formula & space group & system & functional & density of states within about 0.4 eV of the Fermi level [states/eV per atom] \\
\hline
HfTe2 & P63mc & neutral Te interstitial, 24-atom cell & r2SCAN+D3(BJ) & 0.359 \\